Calculated properties

## isolated Tl atom in bulk Cu subjected to +1.5 GPa at 310 °C
LDA results
remark: positive pressure is hydrostatic tension
exchange activation energy: 0.313 eV
solute relaxation volume Ω_rel: 11.8 Å^3
attempt frequency (ν*): 2.20 THz
common logarithm of the diffusion constant of the solute in cm²/sec: -16.43